Calculated properties

orthorhombic SiS2 in Ibam, Cl on S's site by r2SCAN+rVV10 with HSE06 band edges -> ZPL (h⁺ capture at q = 0) 2.00 eV, Franck-Condon shift d_FC for capture of a hole by a center of charge 0 1.32 eV, average phonon energy for hole capture in charge state 0 26 meV, lower bound on the electron–phonon coupling strength (Huang–Rhys S) for hole capture at defect charge 0 50.8, classical barrier for nonradiative hole capture in charge state 0 0.09 eV, free-to-bound emission peak (radiative hole capture, initial q = 0) 0.68 eV
ZrGa in I41/amd, (101) surface, ending in Ga over Zr and Ga by DFT (r2SCAN) -> displacement of surface gallium atoms away from the middle of the slab -0.26 Å